Simulation summary

1. gas-phase reaction ZrBr4 → ZrBr3 + Br: CCSD(T)//PBE0-D3(BJ) (remark: not checked against measurements) heat of reaction, ΔH, at 298 K 406.3 kJ/mol
2. solid ZrF4 (space group C2/c), etch reaction ZrF4(s) + 2 HI(g) → ZrF2I2(g) + 2 HF(g): RPBE//r²SCAN+rVV10 (remark: only r2SCAN+rVV10 has a lab check's verdict) overall reaction energy per removed atom 1.09 eV